Computed values

Within HSE, Li2CaTeI2 in R3m, No. 160 is found to have a calculated Eg^dir of 4.55 eV. Within HSE, Ca(SCN)2 (calcium thiocyanate) in Pm, No. 6 is found to have a calculated Eg^dir of 4.54 eV. LiGeI3 in Cm, No. 8 was studied in HSE, where its calculated Eg^dir equals 2.60 eV and its calculated electronic band gap Eg with SOC included equals 2.29 eV. Within HSE, Ca6SiN2Se in Imm2, No. 44 is found to have a calculated Eg^dir of 1.06 eV, a mass density of 2.88 g/cm3 and an energy relative to the most stable decomposition products of -6 meV atom⁻¹.